Simulation summary

Crystal & Case & Method & Remark & Result \\
\hline
amorphous Ga2O3 & O atom (neighbours Ga at 1.83 Å (which has 4 O), Ga at 1.89 Å (4 O), Ga at 1.98 Å (5 O); 2.41 Å from the defect) at interstitial H (charge -1; as H on metal; nearest metals Ga at 1.6 Å, Ga at 1.8 Å, Ga at 3.3 Å, Ga at 3.3 Å and Ga at 3.4 Å) & HSE06 on r2SCAN geometries & such values missed their lab check; a learned potential made the glass; usually not the lowest form at this charge & quadrupole coupling C_Q of ¹⁷O 5.03 MHz; field-gradient asymmetry η 0.57 \\
amorphous phase of In-Ga-Zn-O with 3:1:1 cation stoichiometry & O atom (bonded to 1 In, 1 Ga and 1 Zn at 1.83 to 2.08 Å), defect-free, quenched sample 8 & r2SCAN with semicore states & such values missed their lab check; a learned potential made the glass & quadrupole coupling C_Q of ¹⁷O 4.74 MHz \\
gallium zinc oxide (amorphous, 1 Ga per 5 Zn) & O atom (bonded to 2 Ga and 2 Zn; 3.27 Å from the defect) at an O vacancy holding one H (charge -1; as H on metal; the missing O was bonded to 1 Ga and 2 Zn; nearest metals Ga at 1.5 Å, Zn at 1.5 Å, Zn at 1.9 Å, Zn at 3.1 Å and Zn at 3.2 Å) & HSE06 on r2SCAN geometries & such values missed their lab check; a learned potential made the glass; it may ionize in a larger cell; metals trap two of the electrons, and in HSE06 such forms are almost never as stable as charge +1; the sign means little, as η is near 1 & quadrupole coupling C_Q of ¹⁷O 1.45 MHz \\
amorphous In-Ga-Zn oxide (In:Ga:Zn = 3:2:1) & O atom (bonded to 2 In and 1 Ga; 3.49 Å from the defect) at interstitial H (charge +1; as a hydroxyl; nearest metals Ga at 2.5 Å, In at 2.6 Å, In at 2.7 Å, In at 2.8 Å and In at 2.8 Å) & HSE06 on r2SCAN geometries & such values missed their lab check; a learned potential made the glass & quadrupole coupling C_Q of ¹⁷O 4.96 MHz \\
amorphous phase of In-Ga-Zn-O with 4:1:1 cation stoichiometry & O atom (bonded to 3 In at 2.08 to 2.14 Å), defect-free, quenched sample 5 & r2SCAN with semicore states & such values missed their lab check; a learned potential made the glass & quadrupole coupling C_Q of ¹⁷O 4.16 MHz \\
gallium zinc oxide (amorphous, 2 Ga per 1 Zn) & O atom (bonded to 2 Ga and 1 Zn at 1.85 to 2.05 Å), defect-free, quenched sample 3 & LAK on r2SCAN geometries & such values missed their lab check; a learned potential made the glass; the sign means little, as η is near 1 & quadrupole coupling C_Q of ¹⁷O -4.55 MHz \\
amorphous In-Ga-Zn oxide (In:Ga:Zn = 2:1:1) & O atom (bonded to 1 In and 1 Ga at 1.81 to 2.08 Å), defect-free, quenched sample 8 & LAK on r2SCAN geometries & such values missed their lab check; a learned potential made the glass; the sign means little, as η is near 1 & quadrupole coupling C_Q of ¹⁷O -3.87 MHz \\
gallium zinc oxide (amorphous, 5 Ga per 1 Zn) & O atom (bonded to 2 Ga and 1 Zn; 2.94 Å from the defect) at interstitial H (charge -1; as H on metal; nearest metals Ga at 1.5 Å, Zn at 2.0 Å, Ga at 3.0 Å, Ga at 3.3 Å and Ga at 3.3 Å) & r2SCAN meta-GGA & such values missed their lab check; a learned potential made the glass; usually not the lowest form at this charge; includes a lasting rearrangement of the glass & quadrupole coupling C_Q of ¹⁷O 5.48 MHz; field-gradient asymmetry η 0.23 \\
gallium zinc oxide (amorphous, 1 Ga per 2 Zn) & O atom (bonded to 1 Ga and 3 Zn; 3.56 Å from the defect) at interstitial H (charge -1; as a hydroxyl; nearest metals Ga at 2.4 Å, Zn at 2.5 Å, Zn at 2.5 Å, Zn at 2.7 Å and Zn at 2.7 Å) & LAK on r2SCAN geometries & such values missed their lab check; a learned potential made the glass; metals trap two of the electrons, and in HSE06 such forms are almost never as stable as charge +1; includes a lasting rearrangement of the glass & quadrupole coupling C_Q of ¹⁷O 2.12 MHz \\
gallium zinc oxide (amorphous, 1 Ga per 1 Zn) & O atom (bonded to 2 Ga and 1 Zn; 3.01 Å from the defect) at interstitial H (charge -1; as a hydroxyl; nearest metals Zn at 2.5 Å, Ga at 2.5 Å, Zn at 2.5 Å, Ga at 2.6 Å and Ga at 3.0 Å) & LAK on r2SCAN geometries & such values missed their lab check; a learned potential made the glass; metals trap two of the electrons; includes a lasting rearrangement of the glass & quadrupole coupling C_Q of ¹⁷O 5.62 MHz \\
amorphous phase of In-Ga-Zn-O with 1:3:6 cation stoichiometry & O atom (bonded to 1 Ga and 2 Zn at 1.83 to 1.98 Å), defect-free, quenched sample 5 & LAK on r2SCAN geometries & such values missed their lab check; a learned potential made the glass; the sign means little, as η is near 1 & quadrupole coupling C_Q of ¹⁷O 4.64 MHz \\
amorphous In-Ga-Zn oxide (In:Ga:Zn = 2:1:3) & O atom (bonded to 1 In, 1 Ga and 2 Zn at 1.82 to 2.14 Å), defect-free, quenched sample 5 & r2SCAN with semicore states & such values missed their lab check; a learned potential made the glass & quadrupole coupling C_Q of ¹⁷O -1.86 MHz \\
indium zinc oxide (amorphous, 1 In per 5 Zn) & O atom (bonded to 2 In and 1 Zn at 1.91 to 2.13 Å), defect-free, quenched sample 5 & r2SCAN with semicore states & such values missed their lab check; a learned potential made the glass & quadrupole coupling C_Q of ¹⁷O 4.36 MHz \\
amorphous In-Ga oxide (In:Ga = 2:1) & O atom (bonded to 2 In and 2 Ga; to 1 In and 2 Ga without the defect; 2.98 Å from the defect) at an O vacancy (charge 0; the missing O was bonded to 3 In; nearest metals In at 1.7 Å, In at 2.0 Å, In at 2.2 Å, In at 3.2 Å and In at 3.3 Å) & LAK on r2SCAN geometries & such values missed their lab check; a learned potential made the glass & quadrupole coupling C_Q of ¹⁷O 4.46 MHz \\
amorphous In-Ga-Zn oxide (In:Ga:Zn = 2:3:1) & O atom (neighbours Ga at 1.87 Å (which has 4 O), Ga at 1.88 Å (4 O), In at 2.09 Å (4 O); 3.1 Å from the defect) at an O vacancy holding one H (charge +1; as H on metal; the missing O was bonded to 2 In and 2 Ga; nearest metals Ga at 1.9 Å, Ga at 2.4 Å, In at 2.4 Å, In at 2.8 Å and In at 3.4 Å) & LAK on r2SCAN geometries & such values missed their lab check; a learned potential made the glass & quadrupole coupling C_Q of ¹⁷O 5.49 MHz; field-gradient asymmetry η 0.26 \\
indium gallium oxide (amorphous, 1 In per 5 Ga) & O atom (bonded to 1 In and 2 Ga; 3.07 Å from the defect) at an O vacancy with two H 4.2 and 7.2 Å away (charge +2; as one H on metal and a hydroxyl; the missing O was bonded to 3 Ga; the metals nearest to the vacant site are Ga at 1.9 Å, Ga at 2.2 Å, Ga at 2.3 Å, Ga at 3.0 Å and Ga at 3.0 Å) & HSE06 on r2SCAN geometries & such values missed their lab check; a learned potential made the glass & quadrupole coupling C_Q of ¹⁷O 5.82 MHz \\
amorphous phase of In-Ga-Zn-O with 5:1:6 cation stoichiometry & O atom (bonded to 3 In and 1 Zn; 3.18 Å from the defect) at an O vacancy holding one H (charge +1; as H on metal; the missing O was bonded to 3 In; nearest metals In at 2.1 Å, In at 2.3 Å, In at 2.5 Å, Zn at 3.4 Å and In at 3.5 Å) & LAK on r2SCAN geometries & such values missed their lab check; a learned potential made the glass & quadrupole coupling C_Q of ¹⁷O 3.06 MHz \\
amorphous phase of In-Ga-Zn-O with 1:1:2 cation stoichiometry & O atom (bonded to 1 In and 2 Ga; 2.95 Å from the defect) at an O vacancy holding one H (charge +1; as H on metal; the missing O was bonded to 1 Ga and 2 Zn; nearest metals Ga at 1.9 Å, Zn at 1.9 Å, Zn at 2.5 Å, Ga at 3.3 Å and Zn at 3.4 Å) & HSE06 on r2SCAN geometries & such values missed their lab check; a learned potential made the glass & quadrupole coupling C_Q of ¹⁷O 6.16 MHz \\
indium zinc oxide (amorphous, 5 In per 1 Zn) & O atom (bonded to 3 In at 2.05 to 2.11 Å), defect-free, quenched sample 7 & r2SCAN with semicore states & such values missed their lab check; a learned potential made the glass & quadrupole coupling C_Q of ¹⁷O 5.55 MHz \\
indium gallium oxide (amorphous, 3 In per 1 Ga) & O atom (of a hydroxyl; neighbours In at 2.25 Å (which has 6 O), In at 2.25 Å (6 O), In at 2.63 Å (6 O); H at 0.972 Å; 0.97 Å from the defect) at interstitial H (charge +1; as a hydroxyl; nearest metals Ga at 2.5 Å, In at 2.5 Å, In at 2.6 Å, In at 2.6 Å and In at 3.1 Å) & r2SCAN meta-GGA & such values missed their lab check; a learned potential made the glass & quadrupole coupling C_Q of ¹⁷O -5.77 MHz; field-gradient asymmetry η 0.43 \\
amorphous phase of In-Ga-Zn-O with 3:1:2 cation stoichiometry & O atom (bonded to 1 In, 1 Ga and 2 Zn; 3.41 Å from the defect) at an O vacancy holding one H (charge -1; as H on metal; the missing O was bonded to 1 In and 2 Zn; nearest metals Zn at 1.8 Å, In at 1.9 Å, Zn at 1.9 Å, In at 3.1 Å and Ga at 3.5 Å) & r2SCAN meta-GGA & such values missed their lab check; a learned potential made the glass; it may ionize in a larger cell; metals trap two of the electrons, and in HSE06 such forms are almost never as stable as charge +1; the sign means little, as η is near 1 & quadrupole coupling C_Q of ¹⁷O -2.13 MHz; field-gradient asymmetry η 0.91 \\
indium zinc oxide (amorphous, 2 In per 1 Zn) & O atom (bonded to 4 In at 2.14 to 2.17 Å), defect-free, quenched sample 5 & LAK on r2SCAN geometries & such values missed their lab check; a learned potential made the glass; the sign means little, as η is near 1 & quadrupole coupling C_Q of ¹⁷O -1.73 MHz \\
a-InGaZnO$_4$ cooled at a rate of 3 × 10¹² K/s & O atom (bonded to 2 In and 2 Ga at 1.92 to 2.37 Å), defect-free, quenched sample 6 & LAK on r2SCAN geometries & such values missed their lab check; a learned potential made the glass & quadrupole coupling C_Q of ¹⁷O -2.07 MHz \\
indium zinc oxide (amorphous, 1 In per 2 Zn) & O atom (bonded to 1 In and 3 Zn; 3.39 Å from the defect) at an O vacancy (charge 0; the missing O was bonded to 2 In and 1 Zn; nearest metals Zn at 1.6 Å, In at 1.7 Å, In at 1.8 Å, In at 3.3 Å and Zn at 3.6 Å) & LAK on r2SCAN geometries & such values missed their lab check; a learned potential made the glass & quadrupole coupling C_Q of ¹⁷O 2.95 MHz \\